Simulation summary

- monoclinic Cu2Ga2Te3S (C2, No. 5): Boltzmann equation in r²SCAN+rVV10 off-diagonal fraction κ_OD/κ_L at 300 K (BTE, r2SCAN) 0.76 %, anisotropy factor κ_lat(max)/κ_lat(min) at T = 300 K from the BTE with the r2SCAN meta-GGA 1.07, lowest principal lattice thermal conductivity at 300 K from the phonon Boltzmann equation with r2SCAN force constants 7.83 W/(m K), average frequency-normalised phonon broadening at 300 K from r2SCAN including dispersion interactions 1.3 %, κ_l,avg (300 K, phonon BTE, r2SCAN) 8.10 W/(m K)
- Ga4SnO8 (C2/m): Boltzmann equation in r²SCAN off-diagonal fraction κ_OD/κ_L at 300 K (BTE, r2SCAN) 2.47 %, anisotropy factor κ_lat(max)/κ_lat(min) at T = 300 K from the BTE with the r2SCAN meta-GGA 2.34, lowest principal lattice thermal conductivity at 300 K from the phonon Boltzmann equation with r2SCAN force constants 8.68 W/(m K), average relative linewidth ⟨Γ/ω⟩ at 300 K from the r2SCAN phonon Boltzmann equation 1.34 %, κ_l,avg (300 K, phonon BTE, r2SCAN) 13.79 W/(m K)
- monoclinic RaY2F8 (C2/m, No. 12): Boltzmann equation in r²SCAN off-diagonal fraction κ_OD/κ_L at 300 K (BTE, r2SCAN) 13.00 %, anisotropy factor κ_lat(max)/κ_lat(min) at T = 300 K from the BTE with the r2SCAN meta-GGA 1.40, lowest principal lattice thermal conductivity at 300 K from the phonon Boltzmann equation with r2SCAN force constants 2.45 W/(m K), average relative linewidth ⟨Γ/ω⟩ at 300 K from the r2SCAN phonon Boltzmann equation 3.10 %, κ_l,avg at T = 300 K (r²SCAN) 2.89 W/(m K)
- tetragonal BeZnGe2As4 (I-4, No. 82): Boltzmann equation in r²SCAN off-diagonal fraction κ_OD/κ_L at 300 K (BTE, r2SCAN) 0.20 %, anisotropy factor κ_lat(max)/κ_lat(min) at T = 300 K from the BTE with the r2SCAN meta-GGA 1.14, lowest principal lattice thermal conductivity at 300 K from the phonon Boltzmann equation with r2SCAN force constants 25.29 W/(m K), average relative linewidth ⟨Γ/ω⟩ at 300 K from the r2SCAN phonon Boltzmann equation 0.41 %, κ_l,avg (300 K, phonon BTE, r2SCAN) 27.67 W/(m K), direction-averaged κ_L (r2SCAN, 300 K, 20 nm grains) 4.09 W/(m K)
- tetragonal MgCdZn2O4 (I-42m, No. 121): Boltzmann equation in r²SCAN off-diagonal fraction κ_OD/κ_L at 300 K (BTE, r2SCAN) 1.00 %, anisotropy factor κ_lat(max)/κ_lat(min) at T = 300 K from the BTE with the r2SCAN meta-GGA 1.30, lowest principal lattice thermal conductivity at 300 K from the phonon Boltzmann equation with r2SCAN force constants 11.81 W/(m K), average relative linewidth ⟨Γ/ω⟩ at 300 K from the r2SCAN phonon Boltzmann equation 1.10 %, κ_l,avg at T = 300 K (r²SCAN) 14.2 W/(m K)
- tetragonal MgGa2SnAs4 (I-42m, No. 121): Boltzmann equation in r²SCAN+rVV10 off-diagonal fraction κ_OD/κ_L at 300 K (BTE, r2SCAN) 0.53 %, anisotropy factor κ_lat(max)/κ_lat(min) at T = 300 K from the BTE with the r2SCAN meta-GGA 1.07, lowest principal lattice thermal conductivity at 300 K from the phonon Boltzmann equation with r2SCAN force constants 15.33 W/(m K), average relative linewidth ⟨Γ/ω⟩ at 300 K from the r2SCAN phonon Boltzmann equation 0.66 %, direction-averaged lattice thermal conductivity κ_L at 300 K from dispersion-corrected r2SCAN 16.0 W/(m K)
- rhombohedral ordered Hg0.2Cd0.8Te (R3m, No. 160): Boltzmann equation in r²SCAN off-diagonal fraction κ_OD/κ_L at 300 K (BTE, r2SCAN) 6.61 %, anisotropy factor κ_lat(max)/κ_lat(min) at T = 300 K from the BTE with the r2SCAN meta-GGA 1.40, lowest principal lattice thermal conductivity at 300 K from the phonon Boltzmann equation with r2SCAN force constants 1.18 W/(m K), average relative linewidth ⟨Γ/ω⟩ at 300 K from the r2SCAN phonon Boltzmann equation 4.31 %, κ_l,avg at T = 300 K (r²SCAN) 1.5 W/(m K)
- monoclinic Y2WO6 (yttrium oxytungstate) (P2/c, No. 13): Boltzmann equation in r²SCAN off-diagonal fraction κ_OD/κ_L at 300 K (BTE, r2SCAN) 11.27 %, anisotropy factor κ_lat(max)/κ_lat(min) at T = 300 K from the BTE with the r2SCAN meta-GGA 1.39, r2SCAN phonon thermal conductivity κ_ph in the direction of poorest heat conduction at 300 K 4.10 W/(m K), average relative linewidth ⟨Γ/ω⟩ at 300 K from the r2SCAN phonon Boltzmann equation 1.93 %, κ_l,avg (300 K, phonon BTE, r2SCAN) 4.73 W/(m K)
- high-temperature clinoenstatite (magnesium metasilicate): Boltzmann equation in r²SCAN off-diagonal fraction κ_OD/κ_L at 300 K (BTE, r2SCAN) 7.44 %, anisotropy factor κ_lat(max)/κ_lat(min) at T = 300 K from the BTE with the r2SCAN meta-GGA 1.93, r2SCAN phonon thermal conductivity κ_ph in the direction of poorest heat conduction at 300 K 6.26 W/(m K), average relative linewidth ⟨Γ/ω⟩ at 300 K from the r2SCAN phonon Boltzmann equation 1.50 %, κ_l,avg (300 K, phonon BTE, r2SCAN) 8.42 W/(m K) [expt.: MgSiO3 (enstatite, Pbca): thermal conductivity = 4.34 W/(m K) (293 K)]
- Y5BiP4 (R-3m): Boltzmann equation in r²SCAN+rVV10 off-diagonal fraction κ_OD/κ_L at 300 K (BTE, r2SCAN) 2.00 %, average relative linewidth ⟨Γ/ω⟩ at 300 K from the r2SCAN phonon Boltzmann equation 0.65 %
- Ti8Al4C3O (P-3m1): Boltzmann equation in r²SCAN off-diagonal fraction κ_OD/κ_L at 300 K (BTE, r2SCAN) 0.86 %, average relative linewidth ⟨Γ/ω⟩ at 300 K from the r2SCAN phonon Boltzmann equation 0.56 %
- hexagonal LiBC (lithium borocarbide) (P63/mmc, No. 194): Boltzmann equation in r²SCAN off-diagonal fraction κ_OD/κ_L at 300 K (BTE, r2SCAN) 0.40 %, anisotropy factor κ_lat(max)/κ_lat(min) at T = 300 K from the BTE with the r2SCAN meta-GGA 4.76, lowest principal lattice thermal conductivity at 300 K from the phonon Boltzmann equation with r2SCAN force constants 27.08 W/(m K), average relative linewidth ⟨Γ/ω⟩ at 300 K from the r2SCAN phonon Boltzmann equation 0.70 %, κ_l,avg (300 K, phonon BTE, r2SCAN) 94.89 W/(m K), direction-averaged κ_L (r2SCAN, 300 K, 20 nm grains) 28.23 W/(m K)
- rhombohedral ZnAlSbTe (R3m, No. 160): Boltzmann equation in r²SCAN off-diagonal fraction κ_OD/κ_L at 300 K (BTE, r2SCAN) 0.26 %, anisotropy factor κ_lat(max)/κ_lat(min) at T = 300 K from the BTE with the r2SCAN meta-GGA 1.11, lowest principal lattice thermal conductivity at 300 K from the phonon Boltzmann equation with r2SCAN force constants 14.43 W/(m K), mean fractional phonon linewidth ⟨Γ/ω⟩ at T = 300 K from r²SCAN 0.7 %, κ_l,avg (300 K, phonon BTE, r2SCAN) 15.51 W/(m K)
- monoclinic CaBe2Te3 (Cc, No. 9): Boltzmann equation in r²SCAN off-diagonal fraction κ_OD/κ_L at 300 K (BTE, r2SCAN) 3.70 %, anisotropy factor κ_lat(max)/κ_lat(min) at T = 300 K from the BTE with the r2SCAN meta-GGA 1.31, r2SCAN phonon thermal conductivity κ_ph in the direction of poorest heat conduction at 300 K 2.27 W/(m K), average relative linewidth ⟨Γ/ω⟩ at 300 K from the r2SCAN phonon Boltzmann equation 1.89 %, κ_l,avg (300 K, phonon BTE, r2SCAN) 2.53 W/(m K)
- ilmenite-type lithium metaarsenate: Boltzmann equation in r²SCAN off-diagonal fraction κ_OD/κ_L at 300 K (BTE, r2SCAN) 1.95 %, anisotropy factor κ_lat(max)/κ_lat(min) at T = 300 K from the BTE with the r2SCAN meta-GGA 3.94, lowest principal lattice thermal conductivity at 300 K from the phonon Boltzmann equation with r2SCAN force constants 7.26 W/(m K), average relative linewidth ⟨Γ/ω⟩ at 300 K from the r2SCAN phonon Boltzmann equation 1.50 %, κ_l,avg at T = 300 K (r²SCAN) 21.5 W/(m K)
- Ag2ZrTe3 (C2/m): Boltzmann equation in r²SCAN off-diagonal fraction κ_OD/κ_L at 300 K (BTE, r2SCAN) 12.00 %, anisotropy factor κ_lat(max)/κ_lat(min) at T = 300 K from the BTE with the r2SCAN meta-GGA 1.87, lowest principal lattice thermal conductivity at 300 K from the phonon Boltzmann equation with r2SCAN force constants 0.64 W/(m K), average relative linewidth ⟨Γ/ω⟩ at 300 K from the r2SCAN phonon Boltzmann equation 5.06 %, κ_l,avg at T = 300 K (r²SCAN) 0.928 W/(m K)
- spinel cadmium aluminate: Boltzmann equation in r²SCAN off-diagonal fraction κ_OD/κ_L at 300 K (BTE, r2SCAN) 7.00 %, anisotropy factor κ_lat(max)/κ_lat(min) at T = 300 K from the BTE with the r2SCAN meta-GGA 1.00, lowest principal lattice thermal conductivity at 300 K from the phonon Boltzmann equation with r2SCAN force constants 11.28 W/(m K), average relative linewidth ⟨Γ/ω⟩ at 300 K from the r2SCAN phonon Boltzmann equation 1.80 %, κ_l,avg at T = 300 K (r²SCAN) 11.3 W/(m K)
- α-zirconium(IV) sulfate: Boltzmann equation in r²SCAN off-diagonal fraction κ_OD/κ_L at 300 K (BTE, r2SCAN) 45.89 %, r2SCAN anisotropy ratio (max/min) of the lattice thermal conductivity κ_L at 300 K 1.23, r2SCAN phonon thermal conductivity κ_ph in the direction of poorest heat conduction at 300 K 1.21 W/(m K), mean fractional phonon linewidth ⟨Γ/ω⟩ at T = 300 K from r²SCAN 6.5 %, κ_l,avg (300 K, phonon BTE, r2SCAN) 1.32 W/(m K)
- triclinic Ca2MgAl2Si3O12 (P-1, No. 2): Boltzmann equation in r²SCAN off-diagonal fraction κ_OD/κ_L at 300 K (BTE, r2SCAN) 12.27 %, anisotropy factor κ_lat(max)/κ_lat(min) at T = 300 K from the BTE with the r2SCAN meta-GGA 1.23, lowest principal lattice thermal conductivity at 300 K from the phonon Boltzmann equation with r2SCAN force constants 5.93 W/(m K), average relative linewidth ⟨Γ/ω⟩ at 300 K from the r2SCAN phonon Boltzmann equation 1.26 %, κ_l,avg at T = 300 K (r²SCAN) 6.63 W/(m K)
- hexagonal tungsten bronze-type aluminium fluoride: Boltzmann equation in r²SCAN off-diagonal fraction κ_OD/κ_L at 300 K (BTE, r2SCAN) 8.51 %, r2SCAN anisotropy ratio (max/min) of the lattice thermal conductivity κ_L at 300 K 1.54, r2SCAN phonon thermal conductivity κ_ph in the direction of poorest heat conduction at 300 K 8.71 W/(m K), mean fractional phonon linewidth ⟨Γ/ω⟩ at T = 300 K from r²SCAN 1.2 %, κ_l,avg (300 K, phonon BTE, r2SCAN) 10.73 W/(m K) [expt.: AlF3 (phase not stated): thermal conductivity = 0.31 W/(m K) (cross-plane, 0.194-0.544 um film on sapphire)]
- hexagonal CaAs (P-62m, No. 189): Boltzmann equation in r²SCAN+rVV10 off-diagonal fraction κ_OD/κ_L at 300 K (BTE, r2SCAN) 5.40 %, anisotropy factor κ_lat(max)/κ_lat(min) at T = 300 K from the BTE with the r2SCAN meta-GGA 1.05, lowest principal lattice thermal conductivity at 300 K from the phonon Boltzmann equation with r2SCAN force constants 5.42 W/(m K), average relative linewidth ⟨Γ/ω⟩ at 300 K from the r2SCAN phonon Boltzmann equation 1.31 %, direction-averaged lattice thermal conductivity κ_L at 300 K from dispersion-corrected r2SCAN 5.6 W/(m K)
- chalcopyrite CdSiAs2 (I-42d): Boltzmann equation in r²SCAN+rVV10 off-diagonal fraction κ_OD/κ_L at 300 K (BTE, r2SCAN) 1.54 %, anisotropy factor κ_lat(max)/κ_lat(min) at T = 300 K from the BTE with the r2SCAN meta-GGA 1.12, lowest principal lattice thermal conductivity at 300 K from the phonon Boltzmann equation with r2SCAN force constants 6.88 W/(m K), average relative linewidth ⟨Γ/ω⟩ at 300 K from the r2SCAN phonon Boltzmann equation 1.02 %, direction-averaged lattice thermal conductivity κ_L at 300 K from dispersion-corrected r2SCAN 7.42 W/(m K)
- AgCuIn10S16 (P-4m2): Boltzmann equation in r²SCAN off-diagonal fraction κ_OD/κ_L at 300 K (BTE, r2SCAN) 9.67 %, anisotropy factor κ_lat(max)/κ_lat(min) at T = 300 K from the BTE with the r2SCAN meta-GGA 1.03, lowest principal lattice thermal conductivity at 300 K from the phonon Boltzmann equation with r2SCAN force constants 2.47 W/(m K), average relative linewidth ⟨Γ/ω⟩ at 300 K from the r2SCAN phonon Boltzmann equation 2.81 %, κ_l,avg (300 K, phonon BTE, r2SCAN) 2.51 W/(m K)
- Sc3GaO6 (R-3): Boltzmann equation in r²SCAN off-diagonal fraction κ_OD/κ_L at 300 K (BTE, r2SCAN) 6.36 %, anisotropy factor κ_lat(max)/κ_lat(min) at T = 300 K from the BTE with the r2SCAN meta-GGA 1.09, lowest principal lattice thermal conductivity at 300 K from the phonon Boltzmann equation with r2SCAN force constants 12.03 W/(m K), average relative linewidth ⟨Γ/ω⟩ at 300 K from the r2SCAN phonon Boltzmann equation 1.53 %, κ_l,avg (300 K, phonon BTE, r2SCAN) 12.73 W/(m K)